Calculated properties

Task: estimate the r²SCAN+rVV10 result for the band of the bend of CH bonded to two C (mixed with the C-C stretch of CH bonded to two C; the highest in wavenumber of 7 such; one mode per cell) at the reacting site after the step Si-H* + CoCp2 → Si-C5H5* + CoH(C5H5) on hydrogen-terminated silicon (100)-(2×1) with one hydrogen atom at each end of every dimer (1.2 nm² supercell) (remark: the product may have lower forms).
Answer: vibrational frequency in the harmonic approximation 1407 cm^-1 and ω_harm (D in place of H) 1280 cm^-1

Q: What does DFT-r2SCAN give for a N_S-W_Mo pair in molybdenite (moly disulfide) (P6₃/mmc) (2H polytype, at the measured lattice, charge -1, Cs symmetry, local vibrational mode: the highest of 4)?
A: The vibrational frequency in the harmonic approximation is 601 cm^-1 and the harmonic wavenumber after ¹⁴N → ¹⁵N isotopic substitution at the defect N atom is 582 cm^-1.

Task: estimate the r²SCAN+rVV10 result for the band of the Mo-O stretch of O bonded to Mo (one mode per cell) at the reacting site after the step MoO2Cl2 → MoO2Cl* + Cl* on Ru(0001) surface with a (2×2) overlayer of O in hcp hollows at 0.25 ML coverage (1.0 nm² supercell) (remark: such values missed their lab check in r2SCAN+rVV10; the product may have lower forms).
Answer: vibrational frequency in the harmonic approximation 983 cm^-1

Task: estimate the rev-vdW-DF2 result for the band of the antisymmetric Rh-N stretch of NH bonded to N and two Rh (one mode per cell) at the reacting site after the step N2H4 → NHNH2* + H* (N2H4 dissociates at a bond to H) on pristine Rh(111) slab (1.0 nm² supercell) (remark: such values missed their lab check in r2SCAN+rVV10; the product may have lower forms).
Answer: vibrational frequency in the harmonic approximation 361 cm^-1